{"compound": "SrZr(AsO4)2", "space_group": "C2/m", "method": "r²SCAN", "elastic tensor component C11 [GPa]": 69.9, "elastic tensor component C12 [GPa]": 41.0, "elastic tensor component C13 [GPa]": 24.9, "elastic tensor component C22 [GPa]": 178, "elastic tensor component C23 [GPa]": 52.6, "elastic tensor component C33 [GPa]": 102}
{"compound": "Cs3SbO4", "space_group": "Pnma", "method": "r2SCAN+rVV10", "elastic tensor component C11 [GPa]": 44.0, "elastic tensor component C12 [GPa]": 23.3, "elastic tensor component C13 [GPa]": 25.7, "elastic tensor component C22 [GPa]": 48.3, "elastic tensor component C23 [GPa]": 22.6, "elastic tensor component C33 [GPa]": 46.9}
{"compound": "CaMg2Au8", "space_group": "C2/m", "method": "r²SCAN", "elastic tensor component C44 [GPa]": 42.1, "elastic tensor component C55 [GPa]": 23.0, "elastic tensor component C66 [GPa]": 40.0, "elastic tensor component C15 [GPa]": -9.5, "elastic tensor component C25 [GPa]": -1.2, "elastic tensor component C35 [GPa]": 1.2}
{"compound": "TaW2Si6", "space_group": "C222", "method": "r²SCAN", "elastic tensor component C44 [GPa]": 159, "elastic tensor component C55 [GPa]": 165, "elastic tensor component C66 [GPa]": 173}
{"compound": "NiRu3P2", "space_group": "Pmc21", "method": "r²SCAN", "remark": "elastically unstable", "elastic tensor component C44 [GPa]": -98.4, "elastic tensor component C55 [GPa]": 88.9, "elastic tensor component C66 [GPa]": 42.4}
{"compound": "LaRh2Pt3", "space_group": "Cmmm", "method": "r²SCAN", "elastic tensor component C11 [GPa]": 280, "elastic tensor component C12 [GPa]": 145, "elastic tensor component C13 [GPa]": 126, "elastic tensor component C22 [GPa]": 283, "elastic tensor component C23 [GPa]": 124, "elastic tensor component C33 [GPa]": 382}
{"compound": "BaLaN4", "space_group": "C2", "method": "r²SCAN", "elastic tensor component C46 [GPa]": 26.5}
{"compound": "La3YAl4", "space_group": "P4/mmm", "method": "r²SCAN", "elastic tensor component C11 [GPa]": 73.3, "elastic tensor component C12 [GPa]": 45.3, "elastic tensor component C13 [GPa]": 43.5, "elastic tensor component C33 [GPa]": 76.1, "elastic tensor component C44 [GPa]": 53.2, "elastic tensor component C66 [GPa]": 58.3}
{"compound": "CrRu3Ga2", "space_group": "P4/mmm", "method": "r²SCAN", "elastic tensor component C11 [GPa]": 355, "elastic tensor component C12 [GPa]": 159, "elastic tensor component C13 [GPa]": 169, "elastic tensor component C33 [GPa]": 343, "elastic tensor component C44 [GPa]": 136, "elastic tensor component C66 [GPa]": 135}
{"compound": "ScCuAu2", "space_group": "Pmmn", "method": "r²SCAN", "elastic tensor component C11 [GPa]": 204, "elastic tensor component C12 [GPa]": 96.9, "elastic tensor component C13 [GPa]": 97.7, "elastic tensor component C22 [GPa]": 150, "elastic tensor component C23 [GPa]": 119, "elastic tensor component C33 [GPa]": 203}
{"compound": "MgGa2Se2S2", "space_group": "R-3m", "method": "r2SCAN+rVV10", "elastic tensor component C11 [GPa]": 104, "elastic tensor component C12 [GPa]": 36.7, "elastic tensor component C13 [GPa]": 12.6, "elastic tensor component C33 [GPa]": 49.4, "elastic tensor component C44 [GPa]": 12.7, "elastic tensor component C14 [GPa]": -1.3}
{"compound": "Na3ScF6", "space_group": "P21/c", "method": "r²SCAN", "elastic tensor component C11 [GPa]": 79.1, "elastic tensor component C12 [GPa]": 37.1, "elastic tensor component C13 [GPa]": 27.3, "elastic tensor component C22 [GPa]": 103, "elastic tensor component C23 [GPa]": 30.5, "elastic tensor component C33 [GPa]": 77.1}
{"compound": "Sc2Ti4Al3N3", "space_group": "C2/c", "method": "r²SCAN", "elastic tensor component C44 [GPa]": 93.1, "elastic tensor component C55 [GPa]": 93.7, "elastic tensor component C66 [GPa]": 120, "elastic tensor component C15 [GPa]": 2.4, "elastic tensor component C25 [GPa]": 0.6, "elastic tensor component C35 [GPa]": -0.4}
{"compound": "C18H18Cu3N18Na2O6", "space_group": "P-1", "method": "r2SCAN+rVV10", "elastic tensor component C24 [GPa]": 4.3, "elastic tensor component C25 [GPa]": 1.2, "elastic tensor component C26 [GPa]": -2.9, "elastic tensor component C34 [GPa]": 3.3, "elastic tensor component C35 [GPa]": 1.9, "elastic tensor component C36 [GPa]": 5.1}
{"compound": "Ca2La3Sb3", "space_group": "P63/mcm", "method": "r2SCAN+rVV10", "elastic tensor component C11 [GPa]": 106, "elastic tensor component C12 [GPa]": 45.2, "elastic tensor component C13 [GPa]": 19.0, "elastic tensor component C33 [GPa]": 90.8, "elastic tensor component C44 [GPa]": 24.0}
{"compound": "TaW", "space_group": "C2/m", "method": "r²SCAN", "elastic tensor component C44 [GPa]": 88.4, "elastic tensor component C55 [GPa]": 90.6, "elastic tensor component C66 [GPa]": 77.3, "elastic tensor component C15 [GPa]": 8.7, "elastic tensor component C25 [GPa]": 11.8, "elastic tensor component C35 [GPa]": -3.5}